First-principles data

PtNi₃GeSi₃ (space group No. 6); MACE-MPA-0 (machine-learned potential); lowest optical phonon at the zone centre (negative if imaginary) 98.00 cm⁻¹
Ba₂ZrTiO₆ (space group No. 225), +2% uniaxial strain parallel to [001]; DFT-LDA; mean electron mass 0.58 m_e
Ti2S3Se, sheet; r2SCAN meta-GGA; electron affinity 5.83 eV
PZT 50/50 (space group No. 160), biaxial ε_∥ = +0.8%, (0001) plane; CHGNet 0.3.0 (machine-learned potential); energy relative to the unstrained cell 1.132 meV/atom; mean in-plane stress, positive in tension 1.627 GPa
ScHf₃Al₁₂ (space group No. 99), uniaxial ε_[001] = -3%, ε_⊥ = 0; DFT (PBEsol); density of states within about 0.4 eV of the Fermi level 0.295 states/eV per atom
CFTS (space group No. 42), +0.5% uniaxial strain parallel to [100]; DFT (PBEsol); largest spin moment on one atom 2.984 μB; energy relative to the unstrained cell 0.108 meV/atom; uniaxial stress, positive in tension 0.413 GPa
TiVC₂ (space group No. 166), shear strain of +3.38% between the [1-100] and [0001] directions; LDA (VWN); computed band gap 0.00 eV
L12 zirconium trialuminide (space group No. 221); DFT (PBE) (remark: without LO-TO splitting); top optical phonon 319 cm-1
Y2GeO5 (space group C2/c), +0.8% biaxial strain in the (001) plane; DFT (PBE) (remark: doubtful); hole mass (harmonic mean over directions) 2.101 m_e
AlGa₃SbP₃ (space group No. 160); HSEsol; computed band gap 1.09 eV
InGaNAs (space group No. 156), +1.2% uniaxial strain parallel to [1-100]; DFT (PBE) (remark: doubtful: it includes the strain energy of another functional's geometry); energy relative to the unstrained cell -1.969 meV/atom
TiV3O6 (space group R3); PET-OMat-S (machine-learned potential); bulk modulus 188 GPa
magnesium metasilicate (space group No. 155); SevenNet-0 (machine-learned potential); energy of formation -2.62 eV/atom; vs experiment: MgSiO3 (enstatite, Pbca): formation enthalpy = -1549 kJ/mol (298 K)
Ca₄Mg₇Zn (space group No. 38), biaxial ε_∥ = +2%, (001) plane; MACE-MPA-0 (machine-learned potential); volume 28.0 Å³/atom
cubic LaAlO3 (space group Pm-3m); DFT (PBE) (remark: without LO-TO splitting); top optical phonon 648 cm-1
Cd₃SSeTe (space group No. 8); PET-OMAD-S+D3(BJ) (machine-learned potential); bulk modulus 54 GPa
monoclinic potassium hexachlorostannate; DFT (PBE); computed smallest direct gap 2.914 eV
TiTa₂AlC₂ (space group No. 156), shear strain of +1.12% between the [11-20] and [0001] directions; DFT (PBEsol); density of states within about 0.4 eV of the Fermi level 0.332 states/eV per atom; energy relative to the unstrained cell 0.834 meV/atom; shear stress 1.852 GPa
Y₂CoOsO₇ (space group No. 74); r2SCAN meta-GGA; net moment 0.38 μB/atom
Al3AsSb2 (space group Imm2), on the lattice of Ga3AsSb2; PET-OMAD-S (machine-learned potential) (remark: without LO-TO splitting); top optical phonon 346 cm-1
La₅Pb₃ (space group No. 193); RPBE; density of states within about 0.4 eV of the Fermi level 1.067 states/eV per atom
Pt₂Pb₇Sn (space group No. 8), biaxial ε_∥ = +0.5%, (001) plane; DFT (PBEsol); energy relative to the unstrained cell 0.413 meV/atom; mean in-plane stress, positive in tension 0.497 GPa
rutile hafnium oxide, biaxial ε_∥ = -1%, (001) plane; DFT (PBE); strain normal to the (001) plane 0.643 %
Cd₂PI (space group No. 160), biaxial ε_∥ = +1.5%, (0001) plane; PBE+D3(BJ); volume 31.8 Å³/atom
PdAs2 (space group Pa-3); SevenNet-0 (machine-learned potential); shear modulus (Hill average) 13.08 GPa; Young's modulus (Hill average) 37.77 GPa; elastic constant C11 131.5 GPa; elastic constant C12 102.0 GPa; elastic constant C44 12.09 GPa; Poisson's ratio (Hill average) 0.444
MnFeNi₆ (space group No. 123), constrained to the MnFePd₆ lattice; DFT (PBEsol); density of states within about 0.2 eV of the Fermi level 0.915 states/eV per atom; spin polarisation near the Fermi level -54.68 %; largest spin moment on one atom 3.772 μB
SnSi3CGe3 (space group Cm), +1.5% biaxial strain in the (100) plane, other dimensions held; DFT (PBEsol); mean distance to the nearest neighbour 2.204 Å; shortest distance from Sn to its first shell of neighbours 2.323 Å; longest distance from Sn to its first shell of neighbours 2.323 Å
MnPtNi₂ (space group No. 166); DFT (PBEsol) (remark: not the ground state); volume 12.3 Å³/atom
Co2SO4F2 (space group C2/c); PBE+U; lattice constant a 13.16 Å; lattice constant b 4.662 Å; lattice constant c 8.043 Å; β of the conventional cell 126.7 °
cubic perovskite FeBiO₃; DFT-LDA; net moment 0.60 μB/atom; vs experiment: FeBiO3 (perovskite): saturation moment per atom = 0.01 μB (in a saturating field, 5 K, weak ferromagnetism of canted antiferromagnet, epitaxial film, SQUID magnetometry)
Cs2PdAuF6 (space group Fm-3m); PET-MAD-S 1.6 (machine-learned potential); volume 17.7 Å³/atom
Si₂GeSn (space group No. 115), biaxial ε_∥ = +2%, (001) plane; revPBE (remark: without LO-TO splitting); top optical phonon 356 cm-1